Calculated properties

According to rMGGAC, ordered Mg0.25Hg0.75S0.5Se0.5 [R3m] has a hole mass (harmonic mean over directions) of 0.302 m_e.
According to DFT-PBEsol, MgZn5Se2Te4 [P3m1] (-2.4% biaxial strain in the (0001) plane) has a hole mass (harmonic mean over directions) of 0.285 m_e, an energy relative to the unstrained cell of 10.40 meV/atom and a mean in-plane stress, positive in tension of -2.598 GPa.
At the DFT-PBEsol level, GeNiTi half-Heusler (+1.6% uniaxial strain along [111]) shows a hole mass (harmonic mean over directions) of 0.871 m_e, an energy relative to the unstrained cell of 2.715 meV/atom and a uniaxial stress, positive in tension of 3.847 GPa.
At the DFT (LDA) level, C12H16CdN2S8 [C2/m] (remark: doubtful) shows a hole mass (harmonic mean over directions) of 2.801 m_e.
According to DFT-PBEsol, karrooite (magnesium dititanate) [Cmcm] (+3.6% shear strain between [010] and [100]) has a hole mass (harmonic mean over directions) of 1.052 m_e, an energy relative to the unstrained cell of 2.343 meV/atom and a shear stress of 1.845 GPa.
At the hybrid DFT (HSE06) level, Zn2TeSO8 [P-4m2] (remark: doubtful) shows a hole mass (harmonic mean over directions) of 6.086 m_e.
According to HSE06+D3(BJ), C14H8Se2 [P21/c] (remark: doubtful) has a hole mass (harmonic mean over directions) of 3.269 m_e.
According to DFT (r2SCAN), Ga2S3 (gallium sesquisulfide) [Cm] (+1.6% uniaxial strain along [001]) (remark: doubtful) has a hole mass (harmonic mean over directions) of 1.112 m_e.